## Na3CaYS4 (#215)
r²SCAN results
theoretical band-gap energy: 3.41 eV

## theta-CuGa2, (001) surface plane, 17.3 Å film
GGA-PBEsol results
DOS near EF (about ±0.2 eV): 0.370 states/eV per atom

## Y2Ni4CuAs3 (#115)
HSE results
DOS near EF (about ±0.4 eV): 0.340 states/eV per atom

## LaScPt2 (#123)
vdW-DF2 results
DOS near EF (about ±0.4 eV): 0.833 states/eV per atom